First-principles data

At the RPBE//rev-vdW-DF2 level, CH$_2$C(C)C(CH$_3$)CO* + O* → CHC(C)C(CH$_3$)CO* + OH* on Ru(10$\bar{1}$5) (remark: the barrier may be far too high, as the path may not begin at the reactant's lowest pose) shows an activation barrier from the separately adsorbed reactants of 2.39 eV.
According to rev-vdW-DF2, cyclo[CCH(O)CHCHCHCH]_ad + O_ad → cyclo[CCH(O)CCHCHCH]_ad + OH_ad on the (111) surface of Mo (remark: this method missed its lab check) has an activation barrier from the separately adsorbed reactants of 1.57 eV.